{"formula": "CdAuS2", "sg": "Cmmm, #65", "xc": "r2SCAN meta-GGA", "volumetric mass density [g/cm^3]": 7.70, "cohesion energy [eV atom⁻¹]": 2.98, "electronic DOS g(EF) [per eV per atom]": 0.059}
{"formula": "W4Fe2Ge", "sg": "Cmmm, #65", "xc": "r2SCAN meta-GGA", "volumetric mass density [g/cm^3]": 15.45, "E_compound − E_competing phases [meV atom⁻¹]": 137, "cohesion energy [eV atom⁻¹]": 6.33, "electronic DOS g(EF) [per eV per atom]": 0.55}
{"formula": "HoTi3Sn", "sg": "I4/mmm, #139", "xc": "r2SCAN meta-GGA", "volumetric mass density [g/cm^3]": 5.89, "E_compound − E_competing phases [meV atom⁻¹]": 200, "electronic DOS g(EF) [per eV per atom]": 0.99}
{"formula": "HfNb3BiS", "sg": "P4mm, #99", "xc": "r2SCAN meta-GGA", "volumetric mass density [g/cm^3]": 9.60, "E_compound − E_competing phases [meV atom⁻¹]": 26, "cohesion energy [eV atom⁻¹]": 5.72, "electronic DOS g(EF) [per eV per atom]": 0.41}
{"formula": "La2FeRhO6", "sg": "P2_1/c, #14", "xc": "r2SCAN+U", "volumetric mass density [g/cm^3]": 7.17, "E_compound − E_competing phases [meV atom⁻¹]": -2}
{"formula": "SnTaO4", "sg": "C2/c", "xc": "r2SCAN+rVV10", "volumetric mass density [g/cm^3]": 8.06, "E_compound − E_competing phases [meV atom⁻¹]": 73, "cohesion energy [eV atom⁻¹]": 6.38}
{"formula": "α-MnS", "xc": "r2SCAN meta-GGA", "volumetric mass density [g/cm^3]": 4.19, "cohesion energy [eV atom⁻¹]": 4.17, "lab value": "density = 3990 kg/m³ (298 K), cohesive energy = 185 kcal/mol (six-coordinate structure)"}
{"formula": "CeReCl7", "sg": "P4_2/mmc, #131", "xc": "r2SCAN+U", "volumetric mass density [g/cm^3]": 3.09, "E_compound − E_competing phases [meV atom⁻¹]": 208, "electronic DOS g(EF) [per eV per atom]": 0.49}
{"formula": "BaCdO2", "sg": "P4/mmm, #123", "xc": "r2SCAN meta-GGA", "volumetric mass density [g/cm^3]": 6.65, "E_compound − E_competing phases [meV atom⁻¹]": 131, "cohesion energy [eV atom⁻¹]": 4.12, "electronic DOS g(EF) [per eV per atom]": 0.09}
{"formula": "Bi2Sc4Se9", "sg": "C2/m, #12", "xc": "r2SCAN+rVV10", "volumetric mass density [g/cm^3]": 5.38, "cohesion energy [eV atom⁻¹]": 4.49}
{"formula": "ScGaTe2Se", "sg": "Pnma", "xc": "r2SCAN+rVV10", "volumetric mass density [g/cm^3]": 5.20, "E_compound − E_competing phases [meV atom⁻¹]": 22, "cohesion energy [eV atom⁻¹]": 4.06}
{"formula": "LiMnO2", "sg": "P21/c", "xc": "r2SCAN+U", "volumetric mass density [g/cm^3]": 4.25, "lab value": "LiMnO2 (orthorhombic, Pmmn): density = 4.2 g/cm³"}
{"formula": "Sc2Sn3N4", "sg": "R-3m", "xc": "r2SCAN+rVV10", "volumetric mass density [g/cm^3]": 6.08, "E_compound − E_competing phases [meV atom⁻¹]": 207, "cohesion energy [eV atom⁻¹]": 5.03, "electronic DOS g(EF) [per eV per atom]": 0.12}
{"formula": "HgBeSe2", "sg": "P41212", "xc": "r2SCAN+rVV10", "volumetric mass density [g/cm^3]": 6.65, "E_compound − E_competing phases [meV atom⁻¹]": 90, "cohesion energy [eV atom⁻¹]": 3.02}
{"formula": "CoBr2", "sg": "Pna2_1, #33", "xc": "r2SCAN+rVV10", "volumetric mass density [g/cm^3]": 4.30, "E_compound − E_competing phases [meV atom⁻¹]": 36, "cohesion energy [eV atom⁻¹]": 3.22, "lab value": "CoBr2 (P-3m1): cohesive energy = 3.1 eV per atom; CoBr2 (hexagonal, P-3m1): density = 4.909 g/cm³ (298 K)"}
{"formula": "LaYCrO6", "sg": "P-1, #2", "xc": "r2SCAN meta-GGA", "volumetric mass density [g/cm^3]": 5.21, "E_compound − E_competing phases [meV atom⁻¹]": 5, "cohesion energy [eV atom⁻¹]": 6.19}